Calculated properties

At the DD-r2SCAN level, a Ru-for-Si substitution (Ru_Si) in zinc-blende SiGe (an ordered alloy, in its lowest form at each charge) (remark: the same atoms are lower as another defect; not checked against measurements) shows a lowest principal value of the defect elastic dipole, q = -1, Fermi energy at the valence-band maximum (expansion positive) of -2.8 eV, an intermediate principal value of the elastic dipole tensor (positive = expansive) for charge state -1, Fermi level at the VBM of -2.3 eV and a largest elastic dipole eigenvalue at charge -1, Fermi energy at the valence-band maximum (positive if the lattice expands) of 5.0 eV.
At the LDA on r2SCAN+rVV10 geometries level, a capacitor at V = 0 (film: wurtzite Al0.67Sc0.33N (0001), both electrodes: RhAl (001) with Al termination) (8 cation planes thick, ordered alloy with zigzag chains of the rarer cation, CsCl-type RhAl strained to fit the film, abrupt single-domain model) (remark: the same calculation in r2SCAN+rVV10 missed its lab check; the electrode is strained by up to 5.3%; a band edge may be pinned at the Fermi level; includes any change in the interface's bonding) shows an n-type SBH difference between polarization states (away from minus toward the electrode) of -0.99 eV.